- (0001) surface of wurtzite CoO bearing 5.7 bridging OH groups per square nanometre, representing cobalt native oxide, reaction O-H* + Ru(tmm)(CO)3 → O-Ru(CO)3(tmm·H)* (Ru(tmm)(CO)3 = tricarbonyl(trimethylenemethane)ruthenium) at a full inhibitor layer of ethanol (bound by EtOH + OH* → C2H5O* + H2O; 5.7 per nm²), less one molecule per cell,, 1.40 nm² periodic slab model: HSE06-D3(BJ)//r2SCAN+rVV10 (remark: not checked against measurements; a product has no bond to the surface, and might desorb; a surface atom is drawn up, over an unknown barrier; other bonds change too) ΔE_rxn (separated reactants → adsorbed products) 1.14 eV
- (111)-oriented TiN terminated by a full monolayer of fluorine instead of the next plane of nitrogen, reaction F* + MoO2Cl2 → MoO2FCl2* (bound by one of its O in the place of that F), 0.93 nm² periodic slab model: rev-vdW-DF2//r2SCAN+rVV10 (remark: r2SCAN+rVV10 missed its lab check on barriers; a higher saddle may lie on the way; the saddle may be that of another motion) E_TS relative to the separated reactants -0.06 eV
- amorphous HfO2 with 6.7×10¹⁴ OH/cm², reaction O-H* + MoCp2H2 → O-MoH(C5H5)2* + H2 (MoCp2H2 = bis(cyclopentadienyl)dihydridomolybdenum), 1.19 nm² supercell, gas pressure 10 Pa: transition-state theory on HSE06-D3(BJ)//r2SCAN+rVV10 (remark: r2SCAN+rVV10 missed its lab check on sticking probabilities; one patch of a glass that a learned potential made; with estimated vibrations) Arrhenius activation energy E_a with the adsorbed state as initial state, T = 250 °C 2.34 eV, log10 of the surface reaction rate constant relative to the adsorbed state, k in s⁻¹, T = 250 °C -9.0, log10(k_−1/s⁻¹) for the reverse step at 250 °C 3.3, log10 of the reactive sticking coefficient at 250 °C -12.0
- SiOCH model surface of methylated a-SiO2 (2.8 Si-CH3/nm², 1.4 OH/nm²), reaction O-H* + Ru(acac)3 → O-Ru(acac)2* + Hacac (Ru(acac)3 = tris(acetylacetonato)ruthenium) at a full inhibitor layer of (dimethylamino)trimethylsilane (bound by SiMe3(NMe2) + H* → SiC3H9* + C2H7N; 0.7 per nm²), 1.45 nm² supercell, gas pressure 10 Pa: transition-state theory on optB88-vdW//r2SCAN+rVV10 (remark: not checked against measurements; one patch of a glass that a learned potential made; the separated products may be too high; the slab may have a lower form; with estimated vibrations) lg(k_des/s⁻¹) for gaseous product desorption, T = 250 °C 10.6
- bare W(110) surface, reaction [C4H9S]* + Ta(NMe2)5 → NMe2* + [C4H9S]Ta(NMe2)4 (Ta(NMe2)5 = pentakis(dimethylamido)tantalum) at a full inhibitor layer of butanethiol (bound by BuSH → C4H9S* + ½ H2; 6.1 per nm²), less one molecule per cell,, 1.48 nm² periodic slab model: optB88-vdW//r2SCAN+rVV10 (remark: not checked against measurements; an inhibitor lifts off the surface, over an unknown barrier; from a constrained structure, not a true saddle; the reference layer relaxed to a lower form) E_TS relative to the separated reactants 7.46 eV, reaction barrier from the adsorbed state 8.36 eV
- amorphous Al2O3 with 7.2×10¹⁴ OH/cm², reaction [C2H5S2]* + MoCl5 → Cl* + [C2H5S2]MoCl4 at a full inhibitor layer of 1,2-ethanedithiol (bound by ethanedithiol + OH* → C2H5S2* + H2O; 2.7 per nm²), 1.11 nm² supercell, gas pressure 10 Pa: transition-state theory on optB88-vdW//r2SCAN+rVV10 (remark: not checked against measurements; an unconfirmed saddle; one patch of a glass that a learned potential made; the separated products may be too high; the slab has a lower form; with estimated vibrations) log10(r_net / s⁻¹) per site at 250 °C, competing reactions neglected 4.1, log10(r_net / s⁻¹) per site at 400 °C, competing reactions neglected 4.1, log10(r_net / s⁻¹) per site at 550 °C, competing reactions neglected 4.0
- bare Cu(111) surface, reaction C4H3S* + H2O → thiophene + OH* at a full inhibitor layer of thiophene (bound by thiophene → C4H3S* + ½ H2; 4.7 per nm²), 1.48 nm² supercell, gas pressure 10 Pa: transition-state theory on optB88-vdW//r2SCAN+rVV10 (remark: r2SCAN+rVV10 missed its lab check on layers' densities and losses; a higher saddle may lie on the way; includes a rearrangement of the surface; other bonds change too; the loss may only thin the layer; the reference surface relaxed to a lower form; the surface rearranged as it relaxed) log10(r_net / s⁻¹) per site at 150 °C, competing reactions neglected -6.6, log10(r_net / s⁻¹) per site at 250 °C, competing reactions neglected -5.2, log10(r_net / s⁻¹) per site at 350 °C, competing reactions neglected -4.2, log10(r_net / s⁻¹) per site at 450 °C, competing reactions neglected -3.5
- bare Ru(0001) surface, reaction Ru(tmm)(CO)3 → Ru(tmm)(CO)2* + CO* (Ru(tmm)(CO)3 = tricarbonyl(trimethylenemethane)ruthenium) at a full inhibitor layer of octylphosphonic acid (bound by OctPO3H2 → PC8H18O3* + ½ H2; 5.7 per nm²), less one molecule per cell,, 1.57 nm² supercell, gas pressure 10 Pa: transition-state theory on rev-vdW-DF2//r2SCAN+rVV10 (remark: not checked against measurements; from a constrained structure, not a true saddle; the inhibitors move aside, over an unknown barrier; the reference layer relaxed to a lower form; with estimated vibrations) log10 of the surface reaction rate constant relative to the adsorbed state, k in s⁻¹, T = 250 °C -37.5